Simulation summary

Within ωB97M-V//ωB97X-D3(BJ), gaseous MoH2F2 (name: difluorodihydridomolybdenum) (remark: a ground state's spin is unsure) is found to have a lowest-energy spin multiplicity of 3.

Within RPBE on rescaled rev-vdW-DF2 geometries, one Ge-for-Al substitution 5.4 Å deep in Al₃Ti(110) with Al termination (remark: the same calculation in rev-vdW-DF2 missed its lab check on pure metals) is found to have a substitution energy of Ge for Al relative to bulk Ge and bulk Al of 0.01 eV.